Calculated properties

When CaZrP$_2$ (space group R3m) is calculated with PBEsol, the volume per atom is 20.8 Å3/atom.
When the (100) surface of SrCuRhSb$_2$ (space group P4/nmm) (thickness t = 6.8 Å) is calculated with v2-sregTM, the vacuum work function is 3.94 eV.